DFT results

## oxygen-deficient Al-doped rutile TiO2 (2 Ti-site Al and 1 O vacancy in 8 f.u.), most stable candidate in the search, (101) layer of P1 symmetry locked in plane to the SnO2 lattice
r2SCAN+rVV10 results
remark: not checked against measurements; the film keeps a shear from its dopants' order
in-plane lattice-mismatch strain via basal parameter a (negative if compressive): 4.71 %
εin-plane imposed through lattice constant c (tensile strain positive): 8.37 %